Simulation summary

Formula  Functional  Remark  Surface-diffusion hop rate per path, lowest-barrier direction, 25 °C [s⁻¹]  Surface-diffusion hop rate per path, lowest-barrier direction, 100 °C [s⁻¹]  Surface-diffusion hop rate per path, lowest-barrier direction, 250 °C [s⁻¹]  Surface-diffusion hop rate per path, lowest-barrier direction, 400 °C [s⁻¹]
B adatom on Cu(100)  transition-state theory on RPBE  the same calculation in r2SCAN+rVV10 missed its lab check on barriers; the search for paths was incomplete; a saddle lies slightly off the traced path; the prefactor is assumed, and may be tenfold off  30000  1.8e+06  2e+08  2.9e+09